Hf2NiAsP in P63/mmc
functional: r2SCAN
density: 10.67 g cm⁻³
energy relative to the most stable decomposition products: 7 meV atom⁻¹
cohesion energy: 5.88 eV atom⁻¹
N(EF): 0.17 per eV per atom

La₂Mg₂GeO₇ in P4̄2₁m, no. 113
functional: r2SCAN
density: 4.93 g cm⁻³
energy relative to the most stable decomposition products: 101 meV atom⁻¹
cohesion energy: 5.91 eV atom⁻¹

B2 FeCo
functional: r2SCAN+rVV10
density: 8.42 g cm⁻³
energy relative to the most stable decomposition products: -21 meV atom⁻¹
cohesion energy: 5.18 eV atom⁻¹
N(EF): 0.32 per eV per atom
experimental value: density = 8.23 g/cm³ (wairauite, calculated from X-ray cell)

TiNiP in Pnma
functional: r2SCAN
density: 6.19 g cm⁻³
energy relative to the most stable decomposition products: -111 meV atom⁻¹
cohesion energy: 5.36 eV atom⁻¹
N(EF): 0.63 per eV per atom

Sc3Si in Pm-3m
functional: r2SCAN
density: 3.32 g cm⁻³
energy relative to the most stable decomposition products: 152 meV atom⁻¹
cohesion energy: 4.58 eV atom⁻¹
N(EF): 0.60 per eV per atom

K2ZrO3 in Pnma
functional: r2SCAN
density: 3.38 g cm⁻³
energy relative to the most stable decomposition products: -27 meV atom⁻¹
cohesion energy: 5.34 eV atom⁻¹
experimental value: density = 3.3 g/cm³ (single crystal, X-ray density, X-ray diffraction)

Hf15WO32 in P1
functional: r2SCAN
density: 10.16 g cm⁻³
energy relative to the most stable decomposition products: 24 meV atom⁻¹
cohesion energy: 7.72 eV atom⁻¹

Zr₂As₃Se in P4mm, no. 99
functional: r2SCAN+rVV10
density: 6.96 g cm⁻³
energy relative to the most stable decomposition products: 34 meV atom⁻¹
cohesion energy: 5.09 eV atom⁻¹
N(EF): 0.20 per eV per atom